First-principles data

r²SCAN+rVV10 gives the neutral Se self-interstitial (Seᵢ) in Hf₅S₃Se₅Te₂ in P3m1 (supercell of 45 atoms) a density of states N(E) averaged over approximately E_F ± 0.4 eV of 0.236 states/eV per atom.

r2SCAN gives Bi substituting for Nb in Nb2AlC MAX phase in P63/mmc (1 in 16) a density of states N(E) averaged over approximately E_F ± 0.4 eV of 0.380 states/eV per atom.